crystal & space group & system & functional & result \\
\hline
LiPbNO & No. 160 & - & r2SCAN & mean lattice thermal conductivity at 300 K 9.872 W/(m K); lattice thermal conductivity across the c axis at 300 K 11.83 W/(m K); mean lattice thermal conductivity at 300 K with a single isotope of each element 9.910 W/(m K) \\
Hf₃NbC₄ & No. 123 & on the lattice of Hf3ZrC4 & SCAN & density of states within about 0.2 eV of the Fermi level 0.209 states/eV per atom \\
In₃BP₃Sb & No. 38 & - & r2SCAN+D3(BJ) & volume 23.4 Å³ per atom \\
B₂CS & No. 122 & - & PET-OMat-S (machine-learned potential) & lowest optical phonon at the zone centre (negative if imaginary) 389.1 cm⁻¹; mean lattice thermal conductivity at 300 K 125.7 W/(m K); lattice thermal conductivity across the c axis at 300 K 122.0 W/(m K); lattice thermal conductivity along the c axis at 300 K 133.1 W/(m K); mean lattice thermal conductivity at 300 K with a single isotope of each element 141.4 W/(m K) \\